## Hf3ZrC4 (space group Pm-3m)
HSE06 results
formation energy: -1.05 eV/atom

## Sr₂OsO₆ (space group P3̄, #147)
SevenNet-l3i5+D3(BJ) (machine-learned potential) results
formation energy: -1.92 eV/atom